DFT results

With HSE06, we obtain for a neutral missing O atom (v$_{\mathrm{O}}$) (site 5 of 8) in calcium lanthanum iron oxide CaLa$_3$Fe$_4$O$_{12}$ in Pm (40 atoms per supercell) a DOS within ~0.4 eV of E$_F$ of 0.000 states/eV per atom, a net spin magnetisation per cell of 38 μB and a maximum spin magnetic moment on a single atom of 4.169 μB.
With PBEsol, we obtain for a neutral Ti vacancy (next to 4 Au and 8 Ti) in Ti4AuAg in P4/mmm (24-atom cell) a DOS within ~0.4 eV of E$_F$ of 0.871 states/eV per atom.
Calculations on the (110) face of intermetallic IrRhZnAl in F$\bar{4}$3m (film thickness 6.3 Å) with PBEsol yield a work function of 4.93 eV.
Calculations on the (010) surface of Pb4SnS4Se in Imm2 (5.9 Å film) with r2SCAN yield a VBM depth below vacuum of 4.49 eV.
With HSE06, we obtain for the (010) surface of SrYAuSe3 in P21/m (6.1 Å film) a VBM depth below vacuum of 4.91 eV.
With HSE06, we obtain for a thin film exposing the (001) face of intermetallic Ca$_3$Mg$_2$In$_2$ (thickness: approx. 10 Å, indexing: ordered cell) a calculated energy band gap of 0.00 eV.
With r2SCAN, we obtain for a thin film exposing the (100) face of intermetallic Ba$_3$Sr$_2$Pt (thickness ≈ 9 Å, indices referred to the ordered cell, La substituted for the outermost Ba) a calculated energy band gap of 0.00 eV.
Calculations on the (010) surface of TaWMo2 in Immm (6.7 Å film) with HSE06 yield a DOS within ~0.2 eV of E$_F$ of 0.774 states/eV per atom.